First-principles data

- ordered ZrS₀.₂Se₁.₈ in P3m1, no. 156, -1% biaxial strain in the (0001) plane: HSE06+D3 out-of-plane strain ε⊥ for the (0001) orientation 0.421 %
- In₂B₄PSb₅ in P3m1, no. 156, +0.75% biaxial strain in the (0001) plane: r2SCAN+rVV10 out-of-plane strain ε⊥ for the (0001) orientation -0.373 %
- InGaSSe in R3m, no. 160, +0.8% biaxial strain in the (0001) plane: HSE06+D3 out-of-plane strain ε⊥ for the (0001) orientation -0.402 %
- Ir₂Co₅ in R3̄m, no. 166, +0.75% biaxial strain in the (0001) plane: DFT (PBEsol) out-of-plane strain ε⊥ for the (0001) orientation -0.418 %
- Nb3AlN2 in P63/mmc, -2% biaxial strain in the (0001) plane: r2SCAN meta-GGA out-of-plane strain ε⊥ for the (0001) orientation 3.562 %
- NbCr₃Al₂C₂ in P3m1, no. 156, -1% biaxial strain in the (0001) plane: r2SCAN meta-GGA out-of-plane strain ε⊥ for the (0001) orientation 0.680 %
- K₂CdSnI₆ in R3, no. 146, -1% biaxial strain in the (0001) plane: HSE06 hybrid DFT out-of-plane strain ε⊥ for the (0001) orientation 1.350 %
- Ti₂HfVN₄ in R3m, no. 160, +3% biaxial strain in the (0001) plane: r2SCAN meta-GGA out-of-plane strain ε⊥ for the (0001) orientation -2.062 %
- Hf₂CS MAX phase in P6₃/mmc, no. 194, -1% biaxial strain in the (0001) plane: r2SCAN meta-GGA out-of-plane strain ε⊥ for the (0001) orientation 0.645 %
- Co₄CuAl₅ in R3̄m, no. 166, +3% biaxial strain in the (0001) plane: r2SCAN meta-GGA out-of-plane strain ε⊥ for the (0001) orientation -1.228 %
- PdPtGe in P6₃mc, no. 186, +2.4% biaxial strain in the (0001) plane: r2SCAN meta-GGA out-of-plane strain ε⊥ for the (0001) orientation -3.640 %
- CsVCl3 in P63/mmc, +1% biaxial strain in the (0001) plane: r2SCAN meta-GGA (remark: doubtful: the run may have ended in a false, metastable or unconverged electronic or spin state) out-of-plane strain ε⊥ for the (0001) orientation -0.305 %
- CdMg7S6Se2 in P3m1, +3% biaxial strain in the (0001) plane: HSE06 hybrid DFT out-of-plane strain ε⊥ for the (0001) orientation -2.305 %
- AsP₃ in R3m, no. 160, -1.5% biaxial strain in the (0001) plane: r2SCAN+D3(BJ) out-of-plane strain ε⊥ for the (0001) orientation 14.48 %
- Hf₂SnS₄Se₂ in P3m1, no. 156, +1.5% biaxial strain in the (0001) plane: r2SCAN+D3(BJ) out-of-plane strain ε⊥ for the (0001) orientation -0.809 %
- ZrTiVN₃ in P3m1, no. 156, +0.8% biaxial strain in the (0001) plane: r2SCAN meta-GGA out-of-plane strain ε⊥ for the (0001) orientation -0.650 %
- RuCo₃Ni₃ in R3m, no. 160, +1.5% biaxial strain in the (0001) plane: r2SCAN meta-GGA out-of-plane strain ε⊥ for the (0001) orientation -0.847 %
- Ta₂N in P3̄1m, no. 162, -0.75% biaxial strain in the (0001) plane: r2SCAN meta-GGA out-of-plane strain ε⊥ for the (0001) orientation 0.682 %
- NbW₃S₅Te₃ in P3m1, no. 156, +3% biaxial strain in the (0001) plane: r2SCAN+D3(BJ) out-of-plane strain ε⊥ for the (0001) orientation -1.038 %
- Rb₂CaSe₂O₈ in R3̄m, no. 166, -2.25% biaxial strain in the (0001) plane: HSE06 hybrid DFT out-of-plane strain ε⊥ for the (0001) orientation 1.459 %
- In₃AlP₃As in P3m1, no. 156, -0.75% biaxial strain in the (0001) plane: HSE06 hybrid DFT out-of-plane strain ε⊥ for the (0001) orientation 0.391 %
- LaHgSbS in R3̄m, no. 166, -1.2% biaxial strain in the (0001) plane: r2SCAN meta-GGA out-of-plane strain ε⊥ for the (0001) orientation 0.789 %
- GePb₈C₃ in P3m1, no. 156, +0.5% biaxial strain in the (0001) plane: r2SCAN+rVV10 out-of-plane strain ε⊥ for the (0001) orientation -0.146 %
- YOI in R-3m, -2.4% biaxial strain in the (0001) plane: r2SCAN+D3(BJ) out-of-plane strain ε⊥ for the (0001) orientation 1.222 %
- Al₆Te₂Se₃S in P3m1, no. 156, -2% biaxial strain in the (0001) plane: HSE06+D3 out-of-plane strain ε⊥ for the (0001) orientation 1.143 %
- Ga5AlAs4Sb2 in P3m1, -1.2% biaxial strain in the (0001) plane: r2SCAN meta-GGA out-of-plane strain ε⊥ for the (0001) orientation 0.429 %
- Ga₃AlSe₃S in P3m1, no. 156, -0.75% biaxial strain in the (0001) plane: HSE06+D3 out-of-plane strain ε⊥ for the (0001) orientation 0.542 %
- GeBi₆Te₁₀ in R3̄m, no. 166, -2.4% biaxial strain in the (0001) plane: r2SCAN+D3(BJ) out-of-plane strain ε⊥ for the (0001) orientation 2.544 %
- Sn₄Ge₅Si₅ in R3m, no. 160, +1% biaxial strain in the (0001) plane: r2SCAN meta-GGA out-of-plane strain ε⊥ for the (0001) orientation -0.398 %
- PtAg in R3̄m, no. 166, +0.5% biaxial strain in the (0001) plane: r2SCAN meta-GGA out-of-plane strain ε⊥ for the (0001) orientation -0.470 %
- SrCaO2 in R-3m, -2% biaxial strain in the (0001) plane: HSE06 hybrid DFT out-of-plane strain ε⊥ for the (0001) orientation 1.145 %
- NaNCO in R3m, no. 160, +1.2% biaxial strain in the (0001) plane: DFT (PBEsol) out-of-plane strain ε⊥ for the (0001) orientation -0.530 %